First-principles data

CoPtPd2Si4 [Pm]; r²SCAN; enthalpy of formation: -0.55 eV per atom
trifluoromethyl iodide (CIF<sub>3</sub>) [Cmc2<sub>1</sub>], under biaxial strain of +1.5% in the (010) plane; HSEsol; calculated energy band gap: 4.75 eV
Ru2PtAl4 [R-3m]; r²SCAN; elastic modulus C<sub>33</sub>: 261.2 GPa; elastic modulus C<sub>44</sub>: 55.36 GPa; Poisson's ratio ν<sub>H</sub> in the Hill approximation: 0.322; longitudinal sound velocity v<sub>l</sub> (polycrystalline): 5.794 km/s; shear sound speed (polycrystalline): 2.969 km/s; Debye temperature from elastic constants: 403.2 K
RbIF<sub>6</sub> [R-3m]; HSE06+BSE; E<sub>B</sub> of the lowest-lying direct exciton: 2.396 eV; spectral position of the lowest-energy bright exciton: 2.675 eV; optical absorption threshold at 10 per micron: 2.563 eV; optical reflectivity at a wavelength of 589 nm: 8.346 %; refractive index at 589 nm: 1.812
K<sub>2</sub>TiN<sub>2</sub> [P-3m1], under biaxial strain of -2.4% in the (0001) plane; PBEsol; cell volume per atom: 17.2 Å³/atom
LiCa<sub>2</sub>AgCl<sub>6</sub> [R3]; AM05 (remark: doubtful: it includes the strain energy of another functional's geometry); enthalpy of formation: -1.81 eV per atom
Mg<sub>3</sub>IrO<sub>6</sub> [R-3], under biaxial strain of +1% in the (0001) plane; PBEsol; cell volume per atom: 10.9 Å³/atom
elemental chlorine (Cl) [Pbca], at 6 GPa; HSE06+D3; calculated energy band gap: 3.47 eV
In<sub>4</sub>Al<sub>2</sub>Sb<sub>3</sub>As<sub>3</sub> [P3m1]; r²SCAN; mass density: 5.119 g/cm³; average nearest-neighbor distance ⟨d<sub>NN</sub>⟩: 2.621 Å; lattice parameter a: 4.369 Å; cell parameter along the c axis: 21.65 Å; Sb-site bond length averaged over the 4 nearest neighbours: 2.757 Å
Hf2Co2Pt [P4/mbm]; HSE06; net spin moment: 0.35 μ_B/atom
K2PtC6N6 [P-31m]; r²SCAN; bulk modulus: 16 GPa
CaPdSn<sub>6</sub> [P4/mmm]; PBEsol; enthalpy of formation: -0.27 eV per atom
monoclinic NiRuPtSi3 [No. 6]; r²SCAN; mass density: 9.357 g/cm³; average nearest-neighbor distance ⟨d<sub>NN</sub>⟩: 2.362 Å; lattice parameter a: 4.996 Å; b-axis length: 3.089 Å; cell parameter along the c axis: 10.10 Å; conventional-cell β: 90.02 degrees
NbW<sub>2</sub>Mo<sub>3</sub>Co<sub>7</sub> [R3m], under biaxial strain of -2.4% in the (0001) plane; PBEsol; cell volume per atom: 12.1 Å³/atom
C10H6Tl2F4N4 [C2/m], at 4 GPa; r2SCAN+D3(BJ); lattice parameter a: 9.528 Å; b-axis length: 8.519 Å; cell parameter along the c axis: 6.614 Å; mass density: 4.125 g/cm³; average nearest-neighbor distance ⟨d<sub>NN</sub>⟩: 1.367 Å; shortest N–neighbor distance in the first coordination shell: 1.324 Å
CsKLiSb [P21/m]; r²SCAN; Debye temperature from elastic constants: 145.3 K